Simulation summary

Crystal  System  Functional  Remark  Harmonic freq. (intensity-weighted avg.) [1/cm]
NH2/NH-terminated β-Si3N4(0001) (6.0 NH2 nm⁻², 6.0 NH nm⁻²)  band of the Si-N stretch of NH2 bonded to Si (2 modes per cell) at the reacting site after the step N-H* + SiPh(OMe)3 → N-SiPh(OMe)2* + MeOH, 1.5 nm² surface cell  DFT (PBEsol)  such values missed their lab check in r2SCAN+rVV10; the product may have lower forms  829